| crystal | symmetry | case | theory | calculated band gap E_g [eV] | lab value |
|---|---|---|---|---|---|
| platinum gallium silicide (PtGaSi) | P4/nmm | (100) face, 10.2 Å thick film | DFT-r2SCAN | 0.0 | - |
| TaRh₂ intermetallic | - | (001) slab, ~12 Å thick, outermost Rh replaced by Co | DFT-HSE06 | 0.0 | - |
| Ta5Mn4Fe | P4/mmm | (110) surface, 4.3 Å film | DFT-HSE06 | 0.0 | - |
| C54 titanium disilicide | - | (110) face, 8.2 Å thick film | DFT-PBEsol | 0.0 | bulk TiSi2 (face-centred orthorhombic, Fddd): band gap 0 eV (a metal, no gap) |
| lanthanum scandium platinum germanide (LaScPt₂Ge₂) | P-3m1 | (10-10) face, 11.3 Å thick film | DFT-r2SCAN | 0.0 | - |
| Ra2AuO3 | Immm | (010) surface, 8.9 Å film | DFT-HSE06 | 2.6 | - |
| Ba2Ag2AsSb | P-6m2 | (11-20) surface, 7.0 Å film | DFT-r2SCAN | 0.3 | - |
| K₂LiBP₂ | C2/m | - | DFT-r2SCAN | 2.0 | - |